DFT results

Mg3WN4 (Pmn21) | DFT (r2SCAN) | magnetic moment per atom: 0.0 Bohr magnetons per atom
MnVWO6 (P42nm) | r2SCAN+U (remark: the magnetic order is undecided) | magnetic moment per atom: 0.7 Bohr magnetons per atom